Computed values

formula & system & functional & remark & result \\
\hline
amorphous TiO2 film surface with an areal OH density of 4.1/nm² & reaction O-H* + HfCp2Cl2 → O-Hf(C5H5)2Cl* + HCl (HfCp2Cl2 = dichlorobis(cyclopentadienyl)hafnium), in-plane cell area 1.46 nm² & rev-vdW-DF2//r2SCAN+rVV10 & r2SCAN+rVV10 missed its lab check on barriers; a lower path may exist; one patch of a glass that a learned potential made; the saddle covers only part of the step & ΔE‡ (from the adsorbed state) 0.63 eV; E_TS relative to the separated reactants -0.55 eV \\
Si(111) covered by 1 ML Br (one per top Si atom) & etch step (*Si)2SiBr2 → the surface without it + SiBr2(g) (SiBr2 leaving; once the site has reacted with 1 HBr), 1.15 nm² slab cell & rev-vdW-DF2//r2SCAN+rVV10 & r2SCAN+rVV10 missed its lab check on barriers; includes the strain of a crowded layer; other bonds change too & activation energy 0.62 eV; reverse reaction barrier with the products still adsorbed 0.65 eV; overall barrier height with desorption, max(E_j − E_i) for state j after state i 0.62 eV \\
(100) facet of HfF4 & ligand transfer F* + Hacac → acac* + HF, which hands acac to a top Hf atom (originally bonded to 6 F), 1.52 nm² slab cell & HSE06-D3(BJ)//r2SCAN+rVV10 & r2SCAN+rVV10 missed its lab check on barriers & ΔE‡ relative to the adsorbed state 0.66 eV; transition state energy with respect to the separated reactants -1.24 eV; reverse reaction barrier with the products still adsorbed 0.22 eV; overall barrier height with desorption, max(E_j − E_i) for state j after state i 0.76 eV \\
H-terminated Si(001)-(2×1) except at the reaction site & reaction SiH3CH3(g) → SiH3* + CH3* (dissociative adsorption; SiH3 goes to the Ge atom and CH3 to the Si atom) at the two atoms of one dimer (bare Si and bare Ge), in-plane supercell area 2.36 nm² & rev-vdW-DF2//r2SCAN+rVV10 & r2SCAN+rVV10 missed its lab check on barriers & transition-state energy relative to the adsorbed state 1.36 eV; E_TS relative to separated reactants 0.84 eV; barrier for the reverse reaction 2.77 eV; overall kinetic barrier (largest cumulative energy climb between any state and a later one) 1.36 eV \\
amorphous SiO2 with 4.1 OH per nm² & reaction O-H* + MoOF4 → O-MoOF3* + HF, 1.45 nm² cell & rev-vdW-DF2//r2SCAN+rVV10 & r2SCAN+rVV10 missed its lab check on barriers; one patch of a glass that a learned potential made; the slab has a lower form & ΔE‡ (from the adsorbed state) 0.42 eV; E_TS relative to the separated reactants -0.44 eV \\
hydroxylated monoclinic ZrO2(-111) with 4.5×10¹⁴ cm⁻² bridging OH groups & reaction OH* + EtSH → SEt* + H2O (surface group's replacement), in-plane supercell area 1.33 nm² & r2SCAN+rVV10 & not checked against measurements; no saddle was found; the barrier from the intact adsorbed state is unknown; the product isn't quite the equation's & activation barrier relative to the start of the reaction pathway 0.00 eV; overall kinetic barrier for reaction and desorption (largest cumulative climb between any state and a later one) 1.09 eV \\
bare TiN(100) & reaction MoF6 → MoF6* (between the inhibitors) at a full inhibitor layer of aniline (bound by aniline → C6H6N* + ½ H2; 4.5 per nm²), 1.78 nm² cell & optB88-vdW//r2SCAN+rVV10 & not checked against measurements; the adsorbed precursor is ionized, so this holds only at about one per cell; the top may be a constrained point on the way into the layer & ΔE‡ (from the adsorbed state) 1.50 eV \\
bare Ge(001)-2×1 surface & reaction PH3(g) → PH2* + H* (dissociative adsorption; PH2 goes to the Ga atom and H to the Ge atom) at the two atoms of one dimer (bare Ge and bare Ga), in-plane supercell area 2.56 nm² & RPBE//r2SCAN+rVV10 & r2SCAN+rVV10 missed its lab check on barriers; the adsorbed state is at another site & transition-state energy relative to the adsorbed state 1.11 eV \\
Nb(110) with 0.8 Cl per nm² on its terrace & etch step *NbCl3 + *Cl → NbCl4(g) (the Nb is an adatom, and takes Cl from the terrace), 1.23 nm² cell & r2SCAN+rVV10 & not checked against measurements; a higher saddle may lie on the way & activation energy 0.44 eV; reverse reaction barrier with the products still adsorbed 0.05 eV \\
stepped 4H-SiC(000-1) surface with bilayer steps, H-terminated except at the reaction site & reaction C2H2(g) → C2H2* (addition to dangling bonds; one C atom bonds to each site) at an atom of a step's edge and a top atom bonded to it (bare Si and bare C), in-plane supercell area 2.62 nm² & HSE06-D3(BJ)//r2SCAN+rVV10 & r2SCAN+rVV10 missed its lab check on barriers & transition-state energy relative to the adsorbed state 0.18 eV; E_TS relative to separated reactants -0.28 eV; barrier for the reverse reaction 2.74 eV; overall kinetic barrier (largest cumulative energy climb between any state and a later one) 0.18 eV \\
silicon (amorphous, hydrogenated, 10 at.% H, cell formula H12Si108) & reaction Si-Si + HF → Si-F + H-Si of one molecule with one Si-Si bond, one typical site, d(Si–Si) = 2.37 Å, attacked Si bound to 4 Si, leaving Si to 4 Si, ∠(attacked–leaving–neighbor) = 90°, 96°, 116° & PBE0-D3(BJ) on r2SCAN+rVV10 geometries & barely checked against measurements; a learned potential made the glass; probably about 0.2 eV too low, to judge by coupled cluster on molecules; the highest of 2 saddles & E_act with respect to the molecule's most favorable state next to the bond 0.46 eV \\
β-phase ZrF4(-111) & ligand transfer F* + BCl3 → Cl* + BFCl2, which hands Cl to a top Zr atom (originally bonded to 6 F), 1.80 nm² slab cell & rev-vdW-DF2//r2SCAN+rVV10 & r2SCAN+rVV10 missed its lab check on barriers & ΔE‡ relative to the adsorbed state 0.47 eV; transition state energy with respect to the separated reactants 0.08 eV; reverse reaction barrier with the products still adsorbed 0.67 eV; overall barrier height with desorption, max(E_j − E_i) for state j after state i 0.47 eV \\
clean Si0.5Ge0.5(001)-2×1, strained to the lattice of Si (−2.0%) & reaction P (adatom) + Si (top layer) → P (top layer) + Si (adatom) (an adatom's exchange into the top layer), 2.36 nm² cell & r2SCAN+rVV10 & not checked against measurements; one random arrangement of the alloy & activation energy 1.11 eV; barrier for the reverse reaction 0.97 eV; overall kinetic barrier (largest cumulative energy climb between any state and a later one) 1.11 eV \\
amorphous HfO2 with 6.7 OH per nm² & reaction O-H* + WF6 → O-WF5* + HF, 1.19 nm² cell & rev-vdW-DF2//r2SCAN+rVV10 & r2SCAN+rVV10 missed its lab check on barriers; a higher saddle may lie on the way; a lower path may exist; includes a rearrangement of the surface; one patch of a glass that a learned potential made & ΔE‡ (from the adsorbed state) 1.01 eV \\
bare Pt(111) & reaction Mo(NtBu)2(NMe2)2 → Mo(NtBu)2(NMe2)* + NMe2* (Mo(NtBu)2(NMe2)2 = bis(tert-butylimido)bis(dimethylamido)molybdenum), 1.07 nm² cell & r2SCAN+rVV10 & this method missed its lab check on barriers; its electronic state is in doubt; the saddle may be that of another motion & ΔE‡ (from the adsorbed state) 0.40 eV; E_TS relative to the separated reactants -3.45 eV \\
bare Cu(111) & reaction MoCl5 → MoCl4* + Cl* (dissociative adsorption), 0.88 nm² cell & RPBE//r2SCAN+rVV10 & r2SCAN+rVV10 missed its lab check on barriers & transition-state energy relative to the adsorbed state 0.20 eV; E_TS relative to separated reactants -0.62 eV; barrier for the reverse reaction 0.14 eV \\
β-Si3N4(0001) with 6.0 OH/nm² and 6.0 NH/nm² & reaction RuCpEt(CO)2 → Ru(C5H5)Et(CO)* + CO (RuCpEt(CO)2 = dicarbonyl(cyclopentadienyl)(ethyl)ruthenium), in-plane cell area 1.50 nm² & ωB97M-V//r2SCAN+rVV10 & r2SCAN+rVV10 missed its lab check on barriers; the slab has a lower form & ΔE‡ (from the adsorbed state) 2.05 eV; E_TS relative to the separated reactants 1.29 eV \\
clean GaN (10-10) facet & reaction AsH3(g) → AsH2* + H* (dissociative adsorption; AsH2 goes to the Ga atom and H to the N atom) at two bonded surface atoms (bare Ga and bare N), in-plane supercell area 1.32 nm² & r2SCAN+rVV10 & this method missed its lab check on barriers; a higher saddle may lie on the way & transition-state energy relative to the adsorbed state 0.76 eV; E_TS relative to separated reactants -0.11 eV; barrier for the reverse reaction 2.44 eV \\
clean tungsten (110) surface & reaction Hf(MeCp)2Me(OMe) → Hf(MeCp)2(OMe)* + Me* (Hf(MeCp)2Me(OMe) = methoxo(methyl)bis(methylcyclopentadienyl)hafnium), in-plane cell area 1.13 nm² & r2SCAN+rVV10 & this method missed its lab check on barriers; a lower path may exist; crowded by its periodic images; the adsorbed molecule has a nearly broken bond; the saddle may be that of another motion & ΔE‡ (from the adsorbed state) 0.03 eV \\
clean molybdenum (110) surface & reaction Ru(EtCp)(dmpd) → Ru(EtCp)* + dmpd* (Ru(EtCp)(dmpd) = (2,4-dimethylpentadienyl)(ethylcyclopentadienyl)ruthenium), in-plane cell area 1.12 nm² & RPBE//r2SCAN+rVV10 & r2SCAN+rVV10 missed its lab check on barriers; a higher saddle may lie on the way; crowded by its periodic images; the adsorbed molecule has a nearly broken bond & ΔE‡ (from the adsorbed state) 0.43 eV \\
H-covered diamond(111) & reaction H(g) + H* → H2(g) (abstraction by a radical) at a surface C atom, in-plane supercell area 0.88 nm² & HSE06-D3(BJ)//r2SCAN+rVV10 with a ωB97M-V cluster correction & r2SCAN+rVV10 missed its lab check on barriers & transition-state energy relative to the adsorbed state 0.19 eV; E_TS relative to separated reactants 0.28 eV; reverse activation barrier measured from the adsorbed final state 0.40 eV; overall kinetic barrier for reaction and desorption (largest cumulative climb between any state and a later one) 0.28 eV \\
MoCl5-treated amorphous Ta2O5 (4.7 OH/nm², bearing MoCl4* and Cl*, with one O transferred from the surface to Mo in the optimized geometry) & reaction MoOCl4* + H2 → MoHCl4(OH)*, in-plane cell area 1.27 nm² & optB88-vdW//r2SCAN+rVV10 & not checked against measurements; a higher saddle may lie on the way; one patch of a glass that a learned potential made; the precursor's own reaction is doubtful; the reference surface relaxed to a lower form; the slab has a lower form & ΔE‡ (from the adsorbed state) 1.98 eV; E_TS relative to the separated reactants 1.84 eV \\
a-WO3 with 4.1 OH/nm² (W native oxide model) & reaction [C2H3O2]* + HfCl4 → Cl* + [C2H3O2]HfCl3 at a full inhibitor layer of acetic acid (bound by AcOH + OH* → C2H3O2* + H2O; 3.4 per nm²), less one molecule per cell,, in-plane cell area 1.46 nm² & rev-vdW-DF2//r2SCAN+rVV10 & not checked against measurements; a structure isn't fully relaxed; from a constrained structure, not a true saddle; one patch of a glass that a learned potential made & ΔE‡ (from the adsorbed state) 1.30 eV \\
vitreous In2O3 & reaction In-O + H2O → In-OH + H-O of one molecule with one In-O bond, attack at In 5-fold coordinated by O, leaving O 3-fold coordinated by In at 90° and 143° to the reacting bond, one 2.07 Å bond chosen for low TS and product energies & PBE0-D3(BJ) on r2SCAN+rVV10 geometries & barely checked against measurements; a learned potential made the glass; other bonds change too; probably about 0.2 eV too low, to judge by coupled cluster on molecules; the search is unsure in glasses with a metal; includes the molecule's move from another atom, where it may react more easily; the attacked bond doesn't fully break; a higher saddle may lie on the way & E_act with respect to the molecule's most favorable state next to the bond 0.07 eV \\